DFT results

| Crystal | Symmetry | Functional | Remark | Formation energy [eV per atom] |
|---|---|---|---|---|
| Hf3TiCN3 | Pmmm | MACE-MPA-0 (machine-learned potential) | - | -1.64 |
| ordered Ba₁.₅Sr₀.₅AuO₂I | Cm | SevenNet-l3i5 (machine-learned potential) | - | -1.93 |
| Rh4NiAu | P4/mmm | DFT-LDA | doubtful: it includes the strain energy of another functional's geometry | 0.12 |
| Ga₃CuP₂S₂ | P-4m2 | DFT (r2SCAN) | - | -0.61 |
| AlGa₂PSb₂ | I-4m2 | PET-MAD-S 1.6 (machine-learned potential) | - | -0.27 |
| SnPtS2Se2 | P-6m2 | rVV10 | - | -0.10 |
| RhCaGeSi₂ | I4mm | DFT (r2SCAN) | - | -0.62 |
| Ba-Mg-Au compound BaMg₂Au | R3m | DFT (r2SCAN) | - | -0.40 |